formula	symmetry	theory	remark	formation energy referenced to the Pm-3m phases of YAl and NiAl [meV per atom]
tetragonal YNiAl2	No. 123	PBEsol	doubtful: the cell and its end members may not have kept one structure	240.4